DFT results

rocksalt ZnS (Fm-3m) was studied in PET-MAD-S 1.6 (machine-learned potential), where its total energy with respect to the P63mc structure (form 1) equals 310.2 meV/atom.